DFT results

monoclinic Cs₂IBr₃ (#8) by PET-OMAD-S (machine-learned potential) => arithmetic mean of the Voigt and Reuss shear moduli 3.18 GPa, modulus of elasticity (Hill average) 8.49 GPa, largest normal-mode wavenumber at the simulation cell's Brillouin-zone center 193.9 1/cm, Poisson's ratio (Voigt–Reuss–Hill average) 0.334, longitudinal wave velocity of the polycrystalline aggregate 1.843 km s⁻¹, speed of sound (shear waves, polycrystal) 0.920 km s⁻¹
tetragonal AgPd₆Hf (#123), substitutional Cu impurity at the Ag site, 1-in-4 replacement by HSE06 (remark: doubtful: it includes the strain energy of another functional's geometry) => ΔE_sub -0.01 eV
tetragonal Cu₄Pd₄Pt (#139), (001) surface, film thickness 7.4 Å by HSEsol => calculated Eg 0.00 eV
tetragonal NiPdLaGe₂ (#129) by HSE06 => electronic DOS in a window of about ±0.2 eV centered on the Fermi energy 0.382 states/eV per atom
Cd4Zn3SeTe6 (R3m), P substituting for Te (site 3 of 6), 1 in 18 by GGA-PBEsol => ΔE_sub 1.10 eV
monoclinic Al₂Ga₄AsSb₅ (#5) by HSE12s => calculated Eg 1.20 eV
BaOsF6 (R-3) by HISS => calculated Eg 3.39 eV
MoMnGaC (P-3m1), (11-20) surface, 7.4 Å film by PET-OMat-S (machine-learned potential) => E_surf 2.03 J m-2
hexagonal CoIrRu₂ (#187), (11-20) surface, film thickness 4.0 Å by r²SCAN => magnetic moment 1.11 Bohr magnetons per atom
Ca6HfSe8 (Fm-3m) by PET-OMAD-S (machine-learned potential) => volume per atom 26.3 Å3/atom
TiAg2 (P6/mmm) by HSE06 (remark: doubtful: it includes the strain energy of another functional's geometry) => heat of formation 0.17 eV per atom
W3Mo3Pt2 (P4mm), Pd substituting for Pt (next to 4 Mo and 8 W), 1 in 8 by HSE06 (remark: doubtful: it includes the strain energy of another functional's geometry) => ΔE_sub 0.92 eV
cubic TiCu₃LiTe₄ (#215) by r²SCAN => volume per atom 25.1 Å3/atom
orthorhombic In₄AgCu₃Zr₂Hf₂Mg₄ (#35) by r²SCAN => Mg₄Hf₄Cu₃AgIn₄–Mg₄Zr₄Cu₃AgIn₄ mixing energy (P-43m endmembers as reference) -2.061 meV atom⁻¹
WPd5Cu4 (P4/mmm), neutral W-on-Cu antisite (site 1 of 2), 40-atom cell by r²SCAN+SOC => electronic DOS in a window of about ±0.4 eV centered on the Fermi energy 0.590 states/eV per atom
UCrO4 (P21/c), (001) surface, 10.7 Å film by MACE-MPA-0 (machine-learned potential) => E_surf 0.65 J m-2